## low quartz (SiO2), Ge-for-Si substitution neighboring a Zr-for-Si substitution (GeSi–ZrSi), charge -1, spin 1/2, about C1 symmetry, nucleus: O with 1 Si at 1.59 Å and 1 Ge at 1.81 Å, 1.81 Å from the atom with the most spin
r²SCAN on HSE06 geometries results
remark: a lower, rearranged state exists
¹⁷O quadrupole coupling constant: -5.12 MHz
net spin within the atom's Voronoi cell: 0.045 electrons

## baddeleyite-type HfO2, Mg-for-Hf substitution neighboring a Ti-for-Hf substitution (MgHf–TiHf), net spin moment: 1 μB for charge -1, 0 μB for charge -2
DFT (r2SCAN) results
remark: one charge is never the lowest (negative U); the host also self-traps holes; such energies were too low in their lab check
vertical hole photoionization energy of the defect in charge state -1: 1.43 eV